Calculated properties

monoclinic ZrO2 [P21/c], Ge on Zr's site next to a vacancy of O, charge +1, spin 1/2, on the O site with 3 Zr at a mean 2.09 Å, about C1 symmetry, nucleus: O with 3 Zr at 2.10 to 2.20 Å, 2.45 Å from the atom with the most spin by hybrid DFT (HSE06) (remark: this charge is never the stable one) => principal component of A(¹⁷O) with the smallest absolute value -17.1 MHz, ¹⁷O A-tensor eigenvalue of intermediate magnitude -17.2 MHz, largest-magnitude principal value of the ¹⁷O hyperfine tensor -36.2 MHz, core contribution to the ¹⁷O Fermi contact term 4.81 MHz
rutile SnO<sub>2</sub>, (N<sub>O</sub>–N<sub>O</sub>) defect complex, charge 0, spin 1, about C2h symmetry, nucleus: O with 3 Sn at 2.04 to 2.08 Å, 2.66 Å from the atom with the most spin, mean of 2 alike by hybrid DFT (HSE06) => principal component of A(¹⁷O) with the smallest absolute value 1.68 MHz, ¹⁷O A-tensor eigenvalue of intermediate magnitude 3.21 MHz, largest-magnitude principal value of the ¹⁷O hyperfine tensor 3.69 MHz, core contribution to the ¹⁷O Fermi contact term 0.07 MHz
β-Ga<sub>2</sub>O<sub>3</sub>, K<sub>Ga</sub>, charge +1, spin 3/2, on the Ga site with 4 O at a mean 1.84 Å, about C1 symmetry, nucleus: O with 3 Ga at 1.86 to 1.99 Å, 5.31 Å from the atom with the most spin by hybrid DFT (HSE06) (remark: a lower, rearranged state exists) => principal component of A(¹⁷O) with the smallest absolute value 2.88 MHz, ¹⁷O A-tensor eigenvalue of intermediate magnitude 2.97 MHz, largest-magnitude principal value of the ¹⁷O hyperfine tensor -47.6 MHz, core contribution to the ¹⁷O Fermi contact term 14.5 MHz
sapphire (Al<sub>2</sub>O<sub>3</sub>), (Ca<sub>Al</sub>–C<sub>Al</sub>) defect complex, charge -1, spin 1/2, about C1 symmetry, nucleus: O with 1 C at 1.34 Å, 2 Al at 1.89 to 2.10 Å and 1 Ca at 2.11 Å, 1.34 Å from the atom with the most spin by hybrid DFT (HSE06) => principal component of A(¹⁷O) with the smallest absolute value -26.6 MHz, ¹⁷O A-tensor eigenvalue of intermediate magnitude -28.0 MHz, largest-magnitude principal value of the ¹⁷O hyperfine tensor -68.6 MHz, core contribution to the ¹⁷O Fermi contact term 8.45 MHz
Hf1 O4 Zr1 [Pc], (Y<sub>Hf</sub>–Ga<sub>Hf</sub>) defect complex, polar orthorhombic phase, Hf and Zr in alternate (001) planes, charge -1, spin 1/2, about C1 symmetry, nucleus: O with 1 Ga at 1.95 Å, 1 Zr at 2.27 Å and 1 Y at 2.52 Å, with the most spin by hybrid DFT (HSE06) (remark: a lower, rearranged state exists) => principal component of A(¹⁷O) with the smallest absolute value 55.2 MHz, ¹⁷O A-tensor eigenvalue of intermediate magnitude 56.4 MHz, largest-magnitude principal value of the ¹⁷O hyperfine tensor -261 MHz, core contribution to the ¹⁷O Fermi contact term 91.0 MHz
monoclinic HfO<sub>2</sub> [P2<sub>1</sub>/c], Os<sub>Hf</sub>, charge +3, spin 1/2, about C1 symmetry, nucleus: O with 1 Os at 1.83 Å and 2 Hf at 2.27 to 2.28 Å, 1.83 Å from the atom with the most spin by hybrid DFT (HSE06) => principal component of A(¹⁷O) with the smallest absolute value 4.94 MHz, ¹⁷O A-tensor eigenvalue of intermediate magnitude 23.4 MHz, largest-magnitude principal value of the ¹⁷O hyperfine tensor -25.8 MHz, core contribution to the ¹⁷O Fermi contact term 1.24 MHz
α-quartz SiO2 [P3221], S on O's site next to a vacancy of O, charge -1, spin 1/2, about C1 symmetry, nucleus: O with 2 Si at 1.60 to 1.69 Å, 1.69 Å from the atom with the most spin by hybrid DFT (HSE06) (remark: a lower, rearranged state exists) => principal component of A(¹⁷O) with the smallest absolute value -58.0 MHz, ¹⁷O A-tensor eigenvalue of intermediate magnitude -59.8 MHz, largest-magnitude principal value of the ¹⁷O hyperfine tensor -101 MHz, core contribution to the ¹⁷O Fermi contact term 10.0 MHz
2H-AlN, (O<sub>N</sub>–Li<sub>Al</sub>) defect complex, charge +1, spin 1, about Cs symmetry, nucleus: O with 3 Al at 1.87 to 1.88 Å and 1 Li at 1.94 Å, part of the defect, 3.45 Å from the atom with the most spin by hybrid DFT (HSE06) => principal component of A(¹⁷O) with the smallest absolute value -0.08 MHz, ¹⁷O A-tensor eigenvalue of intermediate magnitude 0.25 MHz, largest-magnitude principal value of the ¹⁷O hyperfine tensor 0.79 MHz, core contribution to the ¹⁷O Fermi contact term 0.24 MHz
C-type Y<sub>2</sub>O<sub>3</sub>, (H<sub>i</sub>–Ca<sub>Y</sub>) defect complex, charge -1, spin 1/2, on the Y site with 6 O at a mean 2.28 Å, about C1 symmetry, nucleus: O with 4 Y at 2.26 to 2.31 Å and 1 H at 2.50 Å, 2.5 Å from the atom with the most spin by hybrid DFT (HSE06) (remark: this charge is never the stable one) => principal component of A(¹⁷O) with the smallest absolute value -6.26 MHz, ¹⁷O A-tensor eigenvalue of intermediate magnitude -6.31 MHz, largest-magnitude principal value of the ¹⁷O hyperfine tensor -32.3 MHz, core contribution to the ¹⁷O Fermi contact term 7.21 MHz
anatase TiO<sub>2</sub> [I4<sub>1</sub>/amd], (F<sub>O</sub>–Al<sub>Ti</sub>) defect complex, charge +1, spin 1/2, about C1 symmetry, nucleus: O with 1 Al at 1.94 Å and 2 Ti at 2.07 to 2.28 Å, with the most spin by hybrid DFT (HSE06) (remark: a lower, rearranged state exists) => principal component of A(¹⁷O) with the smallest absolute value 79.2 MHz, ¹⁷O A-tensor eigenvalue of intermediate magnitude 80.4 MHz, largest-magnitude principal value of the ¹⁷O hyperfine tensor -312 MHz, core contribution to the ¹⁷O Fermi contact term 112 MHz
alpha-quartz GeO<sub>2</sub> [P3<sub>1</sub>21], Y<sub>Ge</sub>, charge 0, spin 1/2, about C1 symmetry, nucleus: O with 1 Ge at 1.70 Å and 1 Y at 2.08 Å, 2.87 Å from the atom with the most spin by hybrid DFT (HSE06) (remark: a lower, rearranged state exists) => principal component of A(¹⁷O) with the smallest absolute value -1.86 MHz, ¹⁷O A-tensor eigenvalue of intermediate magnitude -1.98 MHz, largest-magnitude principal value of the ¹⁷O hyperfine tensor -26.7 MHz, core contribution to the ¹⁷O Fermi contact term 6.84 MHz
zircon-type ZrSiO<sub>4</sub>, (H<sub>i</sub>–Al<sub>Si</sub>) defect complex, charge +1, spin 1/2, about C1 symmetry, nucleus: O with 1 Si at 1.64 Å and 2 Zr at 2.19 to 2.32 Å, 2.79 Å from the atom with the most spin by hybrid DFT (HSE06) => principal component of A(¹⁷O) with the smallest absolute value 0.04 MHz, ¹⁷O A-tensor eigenvalue of intermediate magnitude 0.17 MHz, largest-magnitude principal value of the ¹⁷O hyperfine tensor -12.5 MHz, core contribution to the ¹⁷O Fermi contact term 3.25 MHz
wurtzite ZnO [P6<sub>3</sub>mc], Re<sub>Zn</sub>, charge +2, spin 3/2, about Cs symmetry, nucleus: O with 1 Re at 1.92 Å and 3 Zn at 2.03 to 2.15 Å, 1.92 Å from the atom with the most spin by hybrid DFT (HSE06) => principal component of A(¹⁷O) with the smallest absolute value -2.81 MHz, ¹⁷O A-tensor eigenvalue of intermediate magnitude 4.36 MHz, largest-magnitude principal value of the ¹⁷O hyperfine tensor -11.4 MHz, core contribution to the ¹⁷O Fermi contact term 3.05 MHz
tetragonal SrTiO<sub>3</sub> [I4/mcm], Ru<sub>Ti</sub>, charge +1, spin 3/2, about C1 symmetry, nucleus: O with 1 Ru at 1.91 Å, 1 Ti at 2.07 Å and 2 Sr at 2.66 to 2.74 Å, 1.91 Å from the atom with the most spin by hybrid DFT (HSE06) (remark: some of the distortion may be the host's own) => principal component of A(¹⁷O) with the smallest absolute value 6.45 MHz, ¹⁷O A-tensor eigenvalue of intermediate magnitude -8.97 MHz, largest-magnitude principal value of the ¹⁷O hyperfine tensor -9.33 MHz, core contribution to the ¹⁷O Fermi contact term 7.33 MHz
hexagonal La<sub>2</sub>O<sub>3</sub>, (Ge<sub>La</sub>–Al<sub>La</sub>) defect complex, charge 0, spin 1/2, about C1 symmetry, nucleus: O with 5 La at 2.46 to 2.87 Å, 2.96 Å from the atom with the most spin by hybrid DFT (HSE06) (remark: this charge is never the stable one) => principal component of A(¹⁷O) with the smallest absolute value -11.2 MHz, ¹⁷O A-tensor eigenvalue of intermediate magnitude -11.3 MHz, largest-magnitude principal value of the ¹⁷O hyperfine tensor -33.7 MHz, core contribution to the ¹⁷O Fermi contact term 6.31 MHz
B1 MgO, (Vac<sub>Mg</sub>–Ti<sub>Mg</sub>) defect complex, charge -2, spin 1, about C2v symmetry, nucleus: O with 5 Mg at 2.02 to 2.11 Å and 1 Ti at 2.20 Å, 2.2 Å from the atom with the most spin, mean of 2 alike by hybrid DFT (HSE06) => principal component of A(¹⁷O) with the smallest absolute value -0.37 MHz, ¹⁷O A-tensor eigenvalue of intermediate magnitude -0.62 MHz, largest-magnitude principal value of the ¹⁷O hyperfine tensor 4.60 MHz, core contribution to the ¹⁷O Fermi contact term 1.54 MHz